{"compound": "surface reaction CH₃CCCCH₂_ads → CH₃CCCCH_ads + H_ads on single-crystal Mo(110)", "method": "harmonic transition-state theory on RPBE//rev-vdW-DF2", "log10(k_1/s⁻¹), forward step, T = 200 °C": 8.2, "log10(k_1/s⁻¹), forward step, T = 300 °C": 9.0, "log10(k_1/s⁻¹), forward step, T = 400 °C": 9.6, "log10 of the site-normalized backward rate constant in s⁻¹ at unit coverages, 300 °C": 3.5}